Calculated properties

compound & symmetry & case & observed & functional & remark & formation energy [eV/atom] \\
\hline
In₅P₄Sb & R3m, no. 160 & - & - & PET-OMat-S (machine-learned potential) & - & -0.2 \\
Sc₂In₃YSb₆ & P3m1, no. 156 & - & - & MACE-MPA-0 (machine-learned potential) & - & -0.4 \\
Mn₄N₃ & I4/mmm, no. 139 & - & - & SevenNet-l3i5 (machine-learned potential) & - & -0.3 \\
HgSnSTe & I4̄m2, no. 119 & - & - & LDA & doubtful: it includes the strain energy of another functional's geometry & -0.2 \\
Sr₂PbSnO & P4/mmm, no. 123 & - & - & HSE06 & - & -1.2 \\
MoCo₂IrSi₅ & Cm, no. 8 & - & - & MACE-MPA-0 (machine-learned potential) & - & -0.4 \\
TiNbGaC & Pm, no. 6 & - & - & r²SCAN & - & -0.8 \\
Cr₃Mo₃Ge₂ & R32, no. 155 & - & - & MS1 & doubtful: it includes the strain energy of another functional's geometry & 0.0 \\
LiGaSe₂ & Pccm, no. 49 & Pccm atomic arrangement with 50% mixed pairs & - & rev-vdW-DF2 & - & -0.8 \\
Nb₂MoO₈ & Cmm2, no. 35 & - & - & r²SCAN & - & -2.6 \\
NaLi2AcSb2 & P-3m1 & - & - & PBEsol & - & -0.8 \\
UBi₂ & Pnma, no. 62 & - & UBi2 (P4/nmm): formation enthalpy -102 kJ/mol (298 K) & AM05 & doubtful: it includes the strain energy of another functional's geometry & 0.2 \\
YZnPb & P63/mmc & - & - & LDA & doubtful: it includes the strain energy of another functional's geometry & -0.5 \\
BaPdRhGe2 & F222 & F222 order & - & r²SCAN & - & -0.7 \\
Pu2O2Se & P-3m1 & - & - & MACE-MPA-0 (machine-learned potential) & - & -2.9 \\
NaCu₂LaP₂ & P3̄m1, no. 164 & - & - & PBEsol & - & -0.7 \\